* C54 TiSi2 (Fddd), +2.4% uniaxial strain along [001], other dimensions held: PBEsol (remark: doubtful) energy relative to the unstrained cell 9.653 meV/atom
* HfCoNiSi₃ (R3m, #160), at 6 GPa: r2SCAN change in volume -3.246 %
* Ru₆GeSi₂ (P-6, #174): r2SCAN density 9.912 g/cm³, mean distance to the nearest neighbour 2.390 Å, lattice constant a 6.122 Å, lattice constant c 3.795 Å, mean distance from the Ru site to its first shell of neighbours 2.657 Å
* ordered LiTlS₀.₅Te₁.₅ (C2, #5): PBEsol electron effective mass 0.14 m_e